Computed values

Ge(100)-(2×1), with one H on each dimer atom, etch step (*Ge)2(*GeH)GeH + HBr(g) → (*Ge)2GeHBr + *GeH2 (HBr breaking the Ge-Ge dimer bond), 1.28 nm² cell; r2SCAN+rVV10; Ge-Br distance at the transition state (a bond that the reaction forms): 3.37 Å; Ge-H distance at the transition state (a bond that the reaction forms): 1.79 Å; scissile Br–H bond length in the transition structure: 2.10 Å; scissile Ge–Ge bond length in the transition-state geometry: 3.08 Å; lower-bound value of the transition structure's imaginary frequency: 544 cm^-1